Crystal & Symmetry & Theory & Remark & Result \\
\hline
BeTe (100) deposited on BaSnO₃ (100), fit 3 & - & r²SCAN+rVV10 with HSE06 band edges & - & valence-band edge of the film above that of the substrate 2.96 eV; conduction-band edge of the film above that of the substrate 2.76 eV \\
bilayer with WSeS on top of MoSSe & - & r²SCAN+rVV10 with HSE06 band edges & this method failed a lab check: barrier for holes & valence-band edge of the bottom layer above that of the top layer 0.296 eV \\
YCu₅ (0001) on hexagonal CdS (0001)A, fit 2 & - & r²SCAN+rVV10 & this method failed a lab check: work of separation & work per unit area to separate the interface into two free surfaces 1.84 J m-2 \\
α-FeSi₂/SiGe (001) Schottky junction & - & DFT (r2SCAN) & - & specific interfacial energy 1.49 J m-2 \\
AlP/AlAs on GaAs0.875P0.125(110) & - & HSE06 with spin–orbit coupling & - & conduction-band edge of the second layer above that of the first layer 0.260 eV; valence-band edge of the first layer above that of the second layer -0.418 eV; computed bandgap of the first layer 2.07 eV; computed bandgap of the second layer 1.91 eV \\
Al₄C₃ (0001) on GeS (100) & - & r²SCAN+rVV10 & - & work per unit area to separate the interface into two free surfaces 0.475 J m-2; shortest distance across the interface 2.83 Å; dipole potential step across the interface -0.0875 eV \\
VFeSb (110) on GaAs (110) & - & r²SCAN+rVV10 & - & work per unit area to separate the interface into two free surfaces 2.46 J m-2; shortest distance across the interface 2.31 Å; dipole potential step across the interface 0.130 eV \\
Au (100) on LuN (100) & - & r²SCAN+rVV10 & this method failed a lab check: work of separation & work per unit area to separate the interface into two free surfaces 1.53 J m-2 \\
AlTaO4 & C2/m & DFT (r2SCAN) & - & net magnetic moment μ 0.00 μB per atom \\
MgSb₂O₆ (001) deposited on Ge (100), fit 2 & - & r²SCAN+rVV10 with HSE06 band edges & - & valence-band edge of the film above that of the substrate -2.68 eV; conduction-band edge of the film above that of the substrate -0.0811 eV \\
Pt (100) on ThSe₂ (100) & - & r²SCAN+rVV10 & this method failed a lab check: work of separation & work per unit area to separate the interface into two free surfaces 2.15 J m-2 \\
AlSb/ZnTe on AlSb(110) & - & HSE06 with spin–orbit coupling & - & valence-band edge of the first layer above that of the second layer 0.376 eV; computed bandgap of the first layer 1.54 eV; computed bandgap of the second layer 1.84 eV \\